compound, system, theory, remark, result
a free-standing (101) film of 16 cation layers cut from polar orthorhombic (Pca21) Hf0.5Zr0.5O2, "polar axis c, Hf and Zr in alternate planes, bare", r2SCAN+rVV10, the same calculation in HSE06 missed its lab check; it may have no barrier to the lower form; only metastable; the k-mesh can miss a band edge, "ionization energy (IE) from the bulk VBM at the face with positive polarization charge 4.37 eV; IP (bulk VBM, P⁻ surface) 8.37 eV"
Pbcn ZrO2 (100) slab in vacuum (6 cation layers), "indexing cell: 5.0 × 5.6 × 5.2 Å, surface substitution: O → 2 F, count on each face: 1 per 29 Å² cell", one-shot HSE06 on r2SCAN+rVV10 orbitals and geometries, not checked against measurements; the Pbcn crystal isn't quite a minimum; the k-mesh can miss a band edge, ionisation potential averaged over the two faces 9.52 eV; Eea averaged over the two sides 3.71 eV; theoretical energy band gap (counting any surface states) 5.8 eV